Computed values

Calculations on Al1 I4 Li1 (space group I4̄) with r2SCAN meta-GGA yield a static k value of 4.5. With r2SCAN meta-GGA, we obtain for CdCN2 (space group R-3m) (-0.5% biaxial strain in the (0001) plane) a static k value of 10.9. With GGA-PBEsol, we obtain for RbK4CuO2Te (space group P4/mmm) (on the lattice of RbK4CuO2Se) (remark: doubtful) a static k value of 7.1. With r2SCAN meta-GGA, we obtain for O2 Te1 (space group Fdd2) a static k value of 17.3. Measurements on O2 Te1 (P41212) find a static permittivity of 23.4 (single crystal, 298 K). Calculations on Y2TeH4 (space group R-3m) with GGA-PBEsol (remark: doubtful) yield a static k value of 17.9. Calculations on Ag1 Au1 In2 Te4 (space group Fmm2) with GGA-PBEsol (remark: doubtful) yield a static k value of 12.6. With GGA-PBEsol, we obtain for BaGeS2 (space group Pm) (remark: doubtful) a static k value of 21.8. With GGA-PBEsol, we obtain for Ag2 S3 Si1 (space group Cc) (uniaxial strain ∥ [010]: -2%) (remark: doubtful) a static k value of 10.2.